DFT results

InSb(111)A/PtS2(0001)
functional: r2SCAN+rVV10
work of interfacial separation: 0.375 J m⁻²
d_min (film–substrate): 3.01 angstrom

Ge2ON2(110)/BeTe(110)
functional: r2SCAN+rVV10
work of interfacial separation: 0.910 J m⁻²
d_min (film–substrate): 1.57 angstrom
interface dipole potential: 0.505 eV